formula & space group & case & lab value & functional & remark & result \\
\hline
tetragonal TiH$_{2}$ & - & - & - & DFT-LDA & doubtful & average band velocity magnitude at E$_{F}$ 2.239 10⁵ m/s \\
RhGa3 & Pm-3m & - & - & DFT (PBEsol) & doubtful & average band velocity magnitude at E$_{F}$ 4.635 10⁵ m/s \\
SbIn & Pm-3m & on the lattice of RhIn & - & LAK & - & average band velocity magnitude at E$_{F}$ 17.69 10⁵ m/s \\
hexagonal LiMg & P-6m2 & - & - & DFT (r2SCAN) & doubtful & average band velocity magnitude at E$_{F}$ 8.675 10⁵ m/s \\
trigonal VNbC & P3m1 & on the lattice of TaNbC & - & DFT-LDA & doubtful & average band velocity magnitude at E$_{F}$ 2.028 10⁵ m/s \\
D022 VAl$_{3}$ & I4/mmm & +2% biaxial strain in the (001) plane & - & DFT (r2SCAN) & - & average band velocity magnitude at E$_{F}$ 2.201 10⁵ m/s; strain energy per atom 11.20 meV/atom; mean in-plane stress (negative in compression) 5.941 GPa \\
hcp Zn & P6$_{3}$/mmc & - & plasma energy 10 eV, plasma energy 10.01 eV & DFT (r2SCAN) & - & average band velocity magnitude at E$_{F}$ 14.33 10⁵ m/s; Drude plasma energy ħω_p averaged over directions 9.194 eV; unscreened plasma energy in the basal plane 8.139 eV; intraband plasma frequency ω$_{p}$ (E ∥ c) 11.01 eV; direction-averaged resistivity scaling figure of merit (ρ$_{0λ}$) 9.545 10⁻¹⁶ Ω m²; resistivity–mean free path product in the basal plane 11.62 10⁻¹⁶ Ω m² \\
hexagonal close-packed La & - & -2.25% biaxial strain in the (10-10) plane, other dimensions held & - & WC & doubtful & average band velocity magnitude at E$_{F}$ 3.127 10⁵ m/s \\
HgGa2 & Fm-3m & - & - & revPBE & doubtful & average band velocity magnitude at E$_{F}$ 11.65 10⁵ m/s \\
BaGe & Cmcm & on the lattice of BaSi & - & DFT (PBE) & doubtful & average band velocity magnitude at E$_{F}$ 3.220 10⁵ m/s \\
LaMg3 & Fm-3m & - & - & DFT (PBE) & doubtful & average band velocity magnitude at E$_{F}$ 5.343 10⁵ m/s \\
rhombohedral InAlNSb & R3m & - & - & DFT (PBEsol) & doubtful & average band velocity magnitude at E$_{F}$ 4.221 10⁵ m/s \\